{"formula": "C6H6O2 in an aqueous medium", "case": "singlet, protonated at phenolic O ×2; ligand, in any protonation state: catecholate", "xc": "B3LYP-D4/C-PCM with 12 explicit outer waters", "average number of hydrogen bonds donated to outer-sphere water molecules": 2, "mean number of H-bonds accepted by the solute from the outer waters": 3}
{"formula": "CH5N in an aqueous medium", "case": "singlet; ligand, in any protonation state: methylamine", "xc": "B3LYP-D4/C-PCM with 12 explicit outer waters", "average number of hydrogen bonds donated to outer-sphere water molecules": 0.7, "mean number of H-bonds accepted by the solute from the outer waters": 1}
{"formula": "C3H10N2 in an aqueous medium", "case": "singlet; ligand, in any protonation state: 1,3-diaminopropane", "xc": "B3LYP-D4/C-PCM with 12 explicit outer waters", "average number of hydrogen bonds donated to outer-sphere water molecules": 0.3, "mean number of H-bonds accepted by the solute from the outer waters": 2}
{"formula": "H2PO2⁻ dissolved in water", "case": "singlet; ligand, in any protonation state: hypophosphite", "xc": "B3LYP-D4/C-PCM with 12 explicit outer waters", "average number of hydrogen bonds donated to outer-sphere water molecules": 0.0, "mean number of H-bonds accepted by the solute from the outer waters": 6}
{"formula": "C3H4N2 in an aqueous medium", "case": "singlet, protonated at ring N; ligand, in any protonation state: pyrazole", "xc": "B3LYP-D4/C-PCM with 12 explicit outer waters", "average number of hydrogen bonds donated to outer-sphere water molecules": 1, "mean number of H-bonds accepted by the solute from the outer waters": 2}
{"formula": "C3H6NO2S⁻ dissolved in water", "case": "singlet, protonated at thiol S; ligand, in any protonation state: L-cysteinate", "xc": "B3LYP-D4/C-PCM with 12 explicit outer waters", "average number of hydrogen bonds donated to outer-sphere water molecules": 0.3, "mean number of H-bonds accepted by the solute from the outer waters": 7}
{"formula": "C2H3N4⁻ dissolved in water", "case": "singlet; ligand, in any protonation state: 3-amino-1,2,4-triazole", "xc": "B3LYP-D4/C-PCM with 12 explicit outer waters", "average number of hydrogen bonds donated to outer-sphere water molecules": 1.7, "mean number of H-bonds accepted by the solute from the outer waters": 5.3}
{"formula": "CHO2⁻ dissolved in water", "case": "singlet; ligand, in any protonation state: formate", "xc": "B3LYP-D4/C-PCM with 12 explicit outer waters", "average number of hydrogen bonds donated to outer-sphere water molecules": 0.0, "mean number of H-bonds accepted by the solute from the outer waters": 4.7}
{"formula": "H3PO4 in an aqueous medium", "case": "singlet, protonated at phosphoryl O ×3; ligand, in any protonation state: phosphate", "xc": "B3LYP-D4/C-PCM with 12 explicit outer waters", "average number of hydrogen bonds donated to outer-sphere water molecules": 3, "mean number of H-bonds accepted by the solute from the outer waters": 4}